DFT results

Formula, Space group, Method, Result, experiment
TbPO4, I41/amd, r2SCAN shifted to the HSE06 gap, ordinary-ray index of refraction at a wavelength of 589 nm 1.73; RI at 589 nm (along c) 1.80, "refractive index = 1.677 (at 589 nm, in the basal plane), refractive index = 1.866 (at 589 nm, along c)"
RbTl2AuO2, Pnnm, r2SCAN+rVV10 shifted to the HSE06 gap, index of refraction along a at a wavelength of 589 nm 2.47; nb(589 nm) 2.60; RI at 589 nm (along c) 2.82, -
Na3Tm2ScO6, C2/m, r2SCAN shifted to the HSE06 gap, index of refraction at 589 nm for light polarized perpendicular to the ab-plane 1.77; index of refraction along a at a wavelength of 589 nm 1.87; nb(589 nm) 1.87, -
Sr2FeWO6, P-1, r2SCAN+U shifted to the HSE06 gap, refractive index at 589 nm for light polarized at 35° to b 2.42; real part of the refractive index at 589 nm with the electric field 19° off the a axis 2.46; refractive index n for 589 nm light polarised at 47° to the c axis 2.64, -